First-principles data

Calculations on Ca₂CoGe₃Pt₄ (space group P4̄m2) with r2SCAN meta-GGA yield a 3d-projected electron count per Co site in the occupied bands of 7.7, a barycentre of the filled part of the Co 3d band referenced to the Fermi energy of -2.77 eV, a 5d-projected electron count per Pt site in the occupied bands of 9.1, a barycentre of the filled part of the Pt 5d band referenced to the Fermi energy of -4.00 eV, a 4s-projected electron count per Ge site in the occupied bands of 1.5 and a barycentre of the filled part of the Ge 4s band referenced to the Fermi energy of -9.38 eV. With r²SCAN+rVV10, we obtain for NiTe₅V (space group Cmcm) a largest spin magnetic moment in an atom-centered sphere of 0.94 Bohr magnetons. Calculations on Au₅Pt (space group C2/m) with r2SCAN meta-GGA yield a R at λ = 450 nm of 54 %, a R at λ = 550 nm of 58 %, a R at λ = 633 nm of 64 % and a R at λ = 650 nm of 65 %. Calculations on BiPd₂Pt₄ (space group C2/m) with r2SCAN meta-GGA yield an absorption cross section per unit volume of a small sphere in water from 400 to 700 nm of 15 μm²/μm³ and an absorption cross section per unit volume of a small sphere in water from 700 to 1350 nm of 3.3 μm²/μm³. Calculations on Ni12SnSb3 (space group P4/mmm) with r2SCAN meta-GGA yield a principal component of the electric field gradient at the tin site of -0.27 ×10²¹ V/m² and a Sn-site field-gradient asymmetry parameter of 0.00. Calculations on As₂Fe₂K₂O₉ (space group Pnma) with r²SCAN+U yield an average QTAIM charge of K of 0.89 e, an average QTAIM charge of Fe of 1.97 e, an average QTAIM charge of As of 2.80 e and an average QTAIM charge of O of -1.26 e. With r2SCAN meta-GGA, we obtain for UPtIn (space group P-62m) an average Bader volume per U atom of 21.8 Å^3, an average Bader volume per Pt atom of 25.3 Å^3 and an average Bader volume per In atom of 19.7 Å^3. With r²SCAN+rVV10, we obtain for Bi3InS6 (space group Cmc21) a 6s-projected electron count per Bi site in the occupied bands of 2.0, a normalized first moment of the occupied Bi 6s projected density of states about the VBM of -9.68 eV, a 6p-projected electron count per Bi site in the occupied bands of 2.1, a 5s-projected electron count per In site in the occupied bands of 1.0, a normalized first moment of the occupied In 5s projected density of states about the VBM of -6.40 eV and a 5p-projected electron count per In site in the occupied bands of 1.6. Calculations on CaLaPt₁₀ (space group Pmmm) with r2SCAN meta-GGA yield a L* value of 84, an a* of 0.00, a b* of 4 and a metric chroma C*_ab of 4. Calculations on I₈Mn₂Tl₃ (space group C2/m) with r²SCAN+U+rVV10 yield a theoretical E_gap with SO coupling of 0.00 eV. Calculations on Ag₄CaMg (space group F4̄3m) with r2SCAN meta-GGA yield an average QTAIM charge of Ca of 1.38 e, an average QTAIM charge of Mg of 1.29 e and an average QTAIM charge of Ag of -0.67 e. Calculations on Cr₂Pt₉Zn (space group P4/mmm) with r2SCAN meta-GGA yield a formation energy per atom of -0.36 eV atom⁻¹. Calculations on NaPSe₄ (space group Ama2) with r²SCAN with spin–orbit coupling yield a valence-band spin splitting of 6 meV and a conduction-band spin splitting of 34 meV. With r²SCAN with spin–orbit coupling, we obtain for 18R-ZnS (space group R3m) a valence-band spin splitting of 0.00 meV and a conduction-band spin splitting of 0.00 meV. With r²SCAN+rVV10 shifted to the HSE06 gap, we obtain for C₂₆H₃₉Cl₂N₂O₄Sc (space group C2) a static index of refraction (electronic only) of 1.70, an ion-clamped dielectric constant of 2.88, a real part of the complex refractive index at 589 nm of 1.73, an optical anisotropy Δn in the long-wavelength limit of 0.135, an optical birefringence at 589 nm of 0.158 and a constringence of 29. Calculations on CaO₃V (space group P1̄) with r²SCAN+U yield a Curie temperature of 30 K, a T_MFA of 78 K, a T_CW of 78 K, a magnon bandwidth of 77 meV, a spin wave stiffness D of 29 meV Å² and a magnetic exchange stiffness (A_ex) of 0.20 pJ/m.